When Na$_2$Y$_2$HfSe$_6$ [C2/m] is calculated with r2SCAN+rVV10 shifted to the HSE06 gap, the calculated energy difference ΔE (absorption onset minus band gap) is 0.82 eV, the threshold energy for direct absorption of 10 per micrometer is 3.25 eV, the optical absorption coefficient for vertical transitions at a wavelength of 589 nm is 0.00 per μm and the ideal solar conversion efficiency of a 0.5 micron thick PV cell without phonon-assisted absorption is 2.9 %.
We ran r2SCAN+rVV10 shifted to the HSE06 gap on CuPd3O8 [C2/m] and found that its calculated energy difference ΔE (absorption onset minus band gap) is 0.18 eV, its threshold energy for direct absorption of 10 per micrometer is 1.25 eV, its optical absorption coefficient for vertical transitions at a wavelength of 589 nm is 20 per μm and its ideal solar conversion efficiency of a 0.5 micron thick PV cell without phonon-assisted absorption is 24.9 %.
When AgBi$_2$Se$_3$F [P2$_1$/m] is calculated with r2SCAN shifted to the HSE06 gap, the calculated energy difference ΔE (absorption onset minus band gap) is 0.45 eV, the threshold energy for direct absorption of 10 per micrometer is 1.81 eV, the optical absorption coefficient for vertical transitions at a wavelength of 589 nm is 31 per μm and the ideal solar conversion efficiency of a 0.5 micron thick PV cell without phonon-assisted absorption is 21.2 %.
When TlPaSe3 [R-3] is calculated with r2SCAN+rVV10 shifted to the HSE06 gap, the calculated energy difference ΔE (absorption onset minus band gap) is 0.20 eV, the threshold energy for direct absorption of 10 per micrometer is 2.16 eV, the optical absorption coefficient for vertical transitions at a wavelength of 589 nm is 8.5 per μm and the ideal solar conversion efficiency of a 0.5 micron thick PV cell without phonon-assisted absorption is 25.9 %.
When ScVPt$_2$Sn$_2$ [Pmn2$_1$] is calculated with r2SCAN shifted to the HSE06 gap, the calculated energy difference ΔE (absorption onset minus band gap) is 0.22 eV, the threshold energy for direct absorption of 10 per micrometer is 0.66 eV, the optical absorption coefficient for vertical transitions at a wavelength of 589 nm is 46 per μm and the ideal solar conversion efficiency of a 0.5 micron thick PV cell without phonon-assisted absorption is 1.1 %.
We ran r2SCAN+rVV10 shifted to the HSE06 gap on CsNpBr$_6$ [R$\bar{3}$m] and found that its calculated energy difference ΔE (absorption onset minus band gap) is 0.55 eV, its threshold energy for direct absorption of 10 per micrometer is 2.45 eV, its optical absorption coefficient for vertical transitions at a wavelength of 589 nm is 1.8 per μm and its ideal solar conversion efficiency of a 0.5 micron thick PV cell without phonon-assisted absorption is 17.5 %.
When Np$_2$ONS [P3m1] is calculated with r2SCAN shifted to the HSE06 gap, the calculated energy difference ΔE (absorption onset minus band gap) is 0.10 eV, the threshold energy for direct absorption of 10 per micrometer is 1.36 eV, the optical absorption coefficient for vertical transitions at a wavelength of 589 nm is 38 per μm and the ideal solar conversion efficiency of a 0.5 micron thick PV cell without phonon-assisted absorption is 29.5 %.
We ran r2SCAN+rVV10 shifted to the HSE06 gap on Fr$_2$K$_5$O$_2$Cl$_3$ [I4/mmm] and found that its calculated energy difference ΔE (absorption onset minus band gap) is 0.11 eV, its threshold energy for direct absorption of 10 per micrometer is 5.33 eV, its optical absorption coefficient for vertical transitions at a wavelength of 589 nm is 0.00 per μm and its ideal solar conversion efficiency of a 0.5 micron thick PV cell without phonon-assisted absorption is 14.6 %.